Simulation summary

(11-20)-oriented rhombohedral RbScO2 surface (space group R-3m, rhombohedral), 6.4 Å film | PBE (remark: doubtful: it includes the strain energy of another functional's geometry) | surface energy per unit area: 0.56 J m⁻²
BaNi2P2 (space group I4/mmm), (101) surface, 3.8 Å film | SevenNet-0 (machine-learned potential) | surface energy per unit area: 0.72 J m⁻²
zinc-blende GaBi (space group F-43m), (110) surface, 11.2 Å film | PBE (remark: doubtful: it includes the strain energy of another functional's geometry) | surface energy per unit area: 0.33 J m⁻²
(11-20)-oriented rhombohedral nickel monoaluminide surface (space group R-3m, rhombohedral), 4.1 Å film | PET-OMat-S (machine-learned potential) | surface energy per unit area: 1.67 J m⁻²
(10-10)-oriented 4H-zinc sulfide surface, 13.3 Å film | PBEsol+D3 (remark: doubtful: it includes the strain energy of another functional's geometry) | surface energy per unit area: 0.91 J m⁻²
(11-20)-oriented rhombohedral zinc silicon nitride surface (space group R3m, rhombohedral), 7.6 Å film | PET-OMat-S (machine-learned potential) | surface energy per unit area: 1.07 J m⁻²
(100)-oriented rutile germanium dioxide surface (space group P4_2/mnm, tetragonal), 9.0 Å film | rigid-ion Morse (force field) | surface energy per unit area: 2.10 J m⁻²
RuRh2CoAl4 (space group P4mm), (110) surface, 4.2 Å film | PET-OMat-S (machine-learned potential) | surface energy per unit area: 2.04 J m⁻²
SnSiO4 (space group Cmmm), (010) surface, 12.9 Å film | PBE+D3(BJ) (remark: doubtful: it includes the strain energy of another functional's geometry) | surface energy per unit area: 1.44 J m⁻²
(001)-oriented marcasite-type chromium diantimonide surface, 7.9 Å film | MACE-MPA-0 (machine-learned potential) | surface energy per unit area: 0.71 J m⁻²
(10-10)-oriented alpha-beryllium oxide surface, 9.3 Å film | revTPSS (remark: doubtful: it includes the strain energy of another functional's geometry) | surface energy per unit area: 1.52 J m⁻²
(100)-oriented orthorhombic ordered Ga0.4Al0.6P0.4As0.6 surface (space group Imm2, orthorhombic), 6.0 Å film | PBE | surface energy per unit area: 0.77 J m⁻²
(100)-oriented orthorhombic B3NP2 surface (space group Imm2, orthorhombic), 6.0 Å film | r²SCAN | surface energy per unit area: 1.24 J m⁻²
(010)-oriented monoclinic NbVO5 surface (space group Cm, monoclinic), 3.7 Å film | MACE-MPA-0+D3(BJ) (machine-learned potential) | surface energy per unit area: 0.65 J m⁻²
(100)-oriented tetragonal Zr2Au surface (space group I4/mmm, tetragonal), 6.6 Å film | PBE | surface energy per unit area: 1.64 J m⁻²
(111)-oriented L12 Ni3Fe surface (space group Pm-3m, cubic), 4.1 Å film | MEAM (force field) | surface energy per unit area: 1.92 J m⁻²
(11-20)-oriented rhombohedral ZrNbBSi surface (space group R3m, rhombohedral), 5.1 Å film | WC (remark: doubtful: it includes the strain energy of another functional's geometry) | surface energy per unit area: 2.60 J m⁻²
(110)-oriented cubic HfCoSi surface (space group F-43m, cubic), 10.1 Å film | PBEsol | surface energy per unit area: 1.92 J m⁻²
(11-20)-oriented rhombohedral ZnGePAs surface (space group R3m, rhombohedral), 3.9 Å film | PET-OMAD-S (machine-learned potential) | surface energy per unit area: 0.61 J m⁻²
CaMgF4 (space group Cmmm), (010) surface, 14.3 Å film | PBEsol (remark: doubtful: it includes the strain energy of another functional's geometry) | surface energy per unit area: 0.52 J m⁻²
(001)-oriented monoclinic CoNiAl2 surface (space group P2_1, monoclinic), 13.7 Å film | PBEsol | surface energy per unit area: 2.73 J m⁻²
(100)-oriented monoclinic magnesium metasilicate surface (space group C2/m, monoclinic), 20.7 Å film | PBEsol | surface energy per unit area: 1.13 J m⁻²
(11-20)-oriented rhombohedral NaHFCl surface (space group R3m, rhombohedral), 6.1 Å film | PW91 (remark: doubtful: it includes the strain energy of another functional's geometry) | surface energy per unit area: 0.16 J m⁻²
(010)-oriented monoclinic ordered Ta0.5Nb0.5Al3 surface (space group C2/m, monoclinic), 3.9 Å film | PBE | surface energy per unit area: 1.99 J m⁻²